DFT results

## Co-Cu-Al compound Co4Cu3Al7 (P3m1)
SevenNet-l3i5 (machine-learned potential) results
formation energy: -0.09 eV/atom

## InB3N4 (Imm2)
DFT-LDA results
remark: doubtful: it includes the strain energy of another functional's geometry
formation energy: -0.34 eV/atom